crystal  system  functional  remark  result
β-Si<sub>3</sub>N<sub>4</sub>(0001) functionalized with NH<sub>2</sub> at 6.0/nm² and NH at 6.0/nm²  band of the bend of CH bonded to two C and Hf (mixed with the C-C stretch of CH bonded to two C and Hf; the 2nd highest in wavenumber of 5 such; 3 modes per cell) at the reacting site after the step N-H* + Hf(MeCp)2Me(OMe) → N-Hf(MeCp)2(OMe)* + CH4, 1.5 nm² cell  r2SCAN+rVV10  not checked against measurements; the product may have lower forms  surface-normal component of the infrared intensity per cell 1.2 km/mol
Si(001)-(2×1) surface terminated with hydrogen except at the reaction site  band of the antisymmetric Ge-H stretch of GeH3 bonded to Si (mixed with the antisymmetric Ge-H stretch of GeH3 bonded to Ge; 2 modes per cell) at the reacting site after the step Ge2H6(g) → GeH3* + GeH3* (at the two atoms of one dimer (bare Si and bare Ge)), 2.4 nm² cell  PBEsol  not checked against measurements; the product may have lower forms  surface-normal component of the infrared intensity per cell 3.0 km/mol
α-cristobalite SiO<sub>2</sub>(101) with a single-silanol density of 4.9 nm⁻²  band of the O-H stretch of hydrogen-bonded OH bonded to Hf and Si (one mode per cell) at the reacting site before the step O-HfCl3* + H2 → O-HfHCl2* + HCl (earlier: HfCl4 binds at O-H and loses Cl as HCl), 1.6 nm² cell  PBEsol  not checked against measurements  surface-normal component of the infrared intensity per cell 2.2 km/mol
hydroxylated (-111)-oriented monoclinic HfO<sub>2</sub> surface with 2.3 × 10¹⁴ terminal and 2.3 × 10¹⁴ bridging OH per cm²  band of the antisymmetric Hf-O stretch of O bonded to three Hf and Si (mixed with the skeletal bend at Si bonded to three Cl and two O; one mode per cell) at the reacting site after the step O-H* + SiCl4 → O-SiCl3* + HCl, 1.3 nm² cell  rev-vdW-DF2  not checked against measurements; the product may have lower forms; less sure, as it couples to atoms that were held  surface-normal component of the infrared intensity per cell 24 km/mol
SH/H-terminated Ge(100)-(2×1) (one of each per dimer, all SH on the same side of the dimer row)  band of the bend of GeH bonded to three Ge (2 modes per cell) at the reacting site after the step S-H* + MoO2Cl2 → S-MoO2Cl* + HCl, 1.3 nm² cell  PBEsol  not checked against measurements; the product may have lower forms; rough, from few k-points  I<sub>IR</sub> per cell (in-plane, x + y) 1100 km/mol
InGaZnO<sub>4</sub> (amorphous, surface OH: 6.9 nm⁻²)  band of the antisymmetric C-H stretch of CH3 bonded to Al (2 modes per cell) at the reacting site after the step O-H* + O-AlMe2* → (O)2AlMe* + CH4 (earlier: AlMe3 monomer binds at O-H and loses Me as CH4), 1.2 nm² cell  PBEsol  not checked against measurements; one small patch, and a learned potential made the glass; another conformer than in r2SCAN+rVV10; the product may have lower forms; rough, from few k-points  I<sub>IR</sub> per cell (in-plane, x + y) 21 km/mol
pristine (0001) facet of alpha-Al<sub>2</sub>O<sub>3</sub>  band of the Si-O stretch of O bonded to three Al and Si (mixed with the symmetric Al-O stretch of O bonded to three Al and Si; one mode per cell) at the reacting site after the step SiMe3(NMe2) → SiMe3* + NMe2*, 1.4 nm² cell  PBEsol  not checked against measurements; other bonds also changed, which the equation doesn't show; the product may have lower forms; less sure, as it couples to atoms that were held; rough, from few k-points  I<sub>IR</sub> per cell (in-plane, x + y) 83 km/mol
AlN(10-10), with one NH2 on each top Al and one H on each top N  band of the wag of NH2 bonded to Al (the lower in wavenumber of 2 such; one mode per cell) at the reacting site after the step N-H* + HfCl4 → N-HfCl3* + HCl, 0.9 nm² cell  HSE06-D3(BJ)  not checked against measurements; this method's intensities are noisy here, and weak ones by twofold or more; the product may have lower forms; less sure, as it couples to atoms that were held  surface-normal component of the infrared intensity per cell 7.3 km/mol
bare Ru(0001) surface  band of the in-plane vibration of H bonded to three Ru (the lower in wavenumber of 2 such; one mode per cell) at the reacting site before the step SiH3* → SiH2* + H* (earlier: SiH4 dissociates at its bond to H), 1.0 nm² cell  PBEsol  not checked against measurements; other bonds also changed, which the equation doesn't show  surface-normal component of the infrared intensity per cell 0.0 km/mol
clean β-Ga<sub>2</sub>O<sub>3</sub>(010) surface  band of the antisymmetric C-H stretch of CH3 bonded to N (mixed with the C-H stretch of CH3 bonded to Si; the lower in wavenumber of 2 such; 2 modes per cell) at the reacting site after the step SiMe3(NMe2) → SiMe3* + NMe2*, 1.4 nm² cell  PBEsol  not checked against measurements; the product may have lower forms  surface-normal component of the infrared intensity per cell 6.4 km/mol